The band of the symmetric Si-C stretch of CH3 bonded to Si (one mode per cell) at the reacting site after the step SiMe2(NMe2)2 → SiMe2(NMe2)* + NMe2* on clean (-111) facet of m-HfO2 (1.3 nm² cell) was studied in rev-vdW-DF2 (remark: such values missed their lab check in r2SCAN+rVV10; the product may have lower forms), where its harmonic wavenumber equals 675 cm-1.
The reaction O-Mn(iPr-amd)* + H2O → O-Mn(OH)* + HiPr-amd (co-reactant's ligand exchange; following O-H* + Mn(iPr-amd)2 → O-Mn(iPr-amd)* + HiPr-amd; the grafted Mn is bonded to one O and one OH of the surface; iPr-amd = N,N'-diisopropylacetamidinato) on low-cristobalite SiO2(101) with 4.9 single silanol groups per square nanometre (1.63 nm² cell) was studied in r2SCAN+rVV10 (remark: the saddle may be that of another motion), where its zero-point correction to the activation barrier (from the adsorbed state) equals -0.05 eV and its zero-point correction to the transition-state energy (relative to the separated reactants) equals 0.07 eV.